Within DD-r2SCANH, Cd2Al2Se5 [P-3m1, trigonal] is found to have a calculated lowest direct band-gap energy E_dir of 1.867 eV.